According to HSE06 hybrid DFT, GaRh3S6 (space group P21) has a calculated lowest direct bandgap of 1.49 eV, a crystallographic density D_x of 5.95 g/cm3 and a decomposition energy (negative if stable) of 70 meV atom⁻¹.

According to r2SCAN meta-GGA, HoGaO3 (space group Pnma) has a crystallographic density D_x of 8.62 g/cm3 and a decomposition energy (negative if stable) of 27 meV atom⁻¹.

According to strained cells' levels (r2SCAN, without spin-orbit coupling), KInSb4 (space group Fdd2) (temperature: 300, bands: hse06, carriers: electrons, doping: 19) has a deformation potential constant E_1 for electrons of 2.6 eV.

According to r2SCAN+U, BiNiO4 (space group I41md) has a phonon mean free path at 50% cumulative lattice thermal conductivity at 300 K (BTE, r2SCAN+U) of 35.9 nm and a four-phonon contribution to the total scattering rate of heat-carrying phonons at 300 K (BTE, r2SCAN+U) of 6.0 %.

According to time-dependent r2SCAN, Tc8BC (space group P-6m2) has a position of the main maximum of −Im(1/ε) in TD-DFT of 28.5 eV.

According to r2SCAN+rVV10, SnBi (space group Fm-3m) has a magnetic moment per atom of 0.00 μ_B/atom.

At the r2SCAN meta-GGA level, the (001) surface of KCaAu10 (space group Pmmm) shows a surface formation energy of 0.69 J m⁻².

According to r2SCAN meta-GGA, HgCdI4 (space group P2/m) has a volume of 38.5 Å³/atom.

At the r2SCAN meta-GGA level, the (210) surface of Ru2AlSi (space group Fm-3m) shows a vacuum work function of 4.33 eV.

At the HSE06 hybrid DFT level, Al4CON2 (space group I-42m) (temperature: 300) shows a lattice thermal conductivity along the most conductive direction at 300 K from the Boltzmann transport equation with HSE06 of 87.16 W/m·K, an orientation-averaged phonon thermal conductivity at 300 K excluding phonon-isotope scattering (BTE with the HSE06 hybrid functional) of 87.20 W/m·K, a fraction of the scattering of heat-carrying phonons arising from four-phonon (4ph) processes in an HSE06 Boltzmann transport calculation at 300 K of 4.0 %, a MFP below which phonons contribute 50% of κ_lat at 300 K (HSE06, BTE) of 71.0 nm, an a-axis lattice thermal conductivity at 300 K (BTE, HSE06) of 87.05 W/m·K and a lattice thermal conductivity along the b axis at 300 K from the Boltzmann transport equation with HSE06 of 87.05 W/m·K.

At the r2SCAN meta-GGA level, FeSi-type MnSi(100) surface shows a vacuum work function of 4.38 eV.

According to strained cells' levels (r2SCAN, without spin-orbit coupling), CdZnSb4 (space group F222) (temperature: 600, bands: hse06, carriers: electrons, doping: 19) has a deformation potential constant E_1 for electrons of 3.3 eV.

At the HSE06 hybrid DFT level, Sc(C2H3O3N2)(OH)F (space group P-1) shows a magnetic moment per atom of 0.00 μ_B/atom.

According to r2SCAN+U, K2Cu3(SeO3)4 (space group P-1) has an enthalpy of formation of -1.13 eV per atom.

At the r2SCAN meta-GGA level, BaSnO2 (space group Cc) shows a magnetic moment per atom of 0.00 μ_B/atom.

According to r2SCAN meta-GGA, RuS2 (space group Pbca) has a magnetic moment per atom of 0.00 μ_B/atom.

According to r2SCAN, quasi-harmonic to first order, RuTe2 (space group Pa-3) has a mean linear thermal expansion coefficient at 300 K from r2SCAN of 7.8 ×10⁻⁶ K⁻¹, a mean α_L (r²SCAN, 300–1000 K) of 8.1 ×10⁻⁶ K⁻¹, an average Grüneisen parameter at 300 K (r2SCAN) of 1.58 and a thermal pressure coefficient αK_T at 300 K calculated with r²SCAN of 2.77 MPa/K.

According to Boltzmann equation in PET-OMat, on a structure that the potential relaxed and DFT didn't, with Ca's mass set to 138.9, BaCaMgWN4 (space group P21/c) (temperature: 300, mass of: Ca, mass: 138.9) has a direction-averaged lattice thermal conductivity κ_lat at 300 K from the phonon BTE with a machine learning potential and one element's atomic mass altered of 1.42 W/m·K, a κ_L along the highest-κ_L direction with one element's mass modified (BTE, MLIP, 300 K) of 1.67 W/m·K, a lowest directional κ_L at 300 K from the phonon Boltzmann transport equation using a machine-learning interatomic potential, with one element's mass modified of 1.14 W/m·K, a ratio of maximum to minimum directional lattice thermal conductivity at 300 K from the Boltzmann transport equation with a machine learning potential and a modified atomic mass for one element of 1.47, a mean lattice thermal conductivity κ_l at 300 K from Boltzmann transport using an ML potential, with all elements monoisotopic and one assigned a different mass of 1.43 W/m·K and an average fractional linewidth Γ/ω at T = 300 K from the ML-potential phonon BTE with a fictitious mass for one atomic species of 3.00 %.

At the r2SCAN meta-GGA level, BeAlSnP3 (space group Imm2) shows an electronic dielectric permittivity ε_el (r2SCAN meta-GGA) of 9.42.

According to r2SCAN+rVV10, from the Fermi surface, Ca2TiNbO6 (space group P21/c) has an average plasma frequency of 3.19 eV.

According to r2SCAN meta-GGA, Cu8Zn3GeS12 (space group Cm) has a magnetic moment per atom of 0.00 μ_B/atom.

At the r2SCAN meta-GGA level, β-TeO3(21-31) surface shows a surface formation energy of 1.32 J m⁻².

At the r2SCAN+rVV10 level, Ac2AgIn (space group Fm-3m) shows an enthalpy of formation of -0.41 eV per atom.

At the r2SCAN meta-GGA level, Mg3Ti3O2N4 (space group P-3m1) shows an enthalpy of formation of -2.16 eV per atom.

According to r2SCAN meta-GGA, Sc4Zr3O12 (space group R3) has a crystallographic density D_x of 4.84 g/cm3, a decomposition energy (negative if stable) of 13 meV atom⁻¹ and a cohesion energy of 7.32 eV per atom.

At the r2SCAN meta-GGA level, CaNiAl4As2 (space group R-3m) shows an enthalpy of formation of -0.71 eV per atom.

At the r2SCAN meta-GGA level, NaCa3Gd4Ti3Ta4NbO28 (space group P1) shows a compression modulus of 168 GPa.

At the r2SCAN meta-GGA level, KVS2 (space group R-3m) (remark: the magnetic order is undecided) shows a largest site-resolved magnetic moment of 1.80 μB and a saturation magnetization of 0.28 T.

According to r2SCAN meta-GGA, Ag2CdSnSe4 (space group I-4) has a volume of 28.1 Å³/atom.

At the r2SCAN, from the Fermi surface level, LuTaC2 (space group R-3m) shows an average plasma frequency of 3.57 eV.

According to HSE06+D3, AuAlGeTe4 (space group I-4) has a volume of 28.8 Å³/atom.

According to Boltzmann equation in PET-MAD, on a structure that the potential relaxed and DFT didn't, Sn17Ge2 (space group P1) (temperature: 300) has a wave-like tunneling fraction of κ_L at 300 K from the Boltzmann transport equation with a machine learning potential of 18.67 %, a 4ph share of the total scattering rate of heat-carrying phonons at 300 K (phonon BTE with an ML potential) of 17.8 %, a phonon mean free path at 50% cumulative lattice thermal conductivity at 300 K (BTE, machine-learning potential) of 19.4 nm, a BTE-calculated a-axis lattice thermal conductivity κ_L at T = 300 K using a machine learning potential (MLP) of 0.67 W/m·K, a MLIP-BTE κ_l ∥ b at 300 K of 0.58 W/m·K and a c-axis κ_lat at 300 K from Boltzmann transport with a machine-learned force field of 0.64 W/m·K.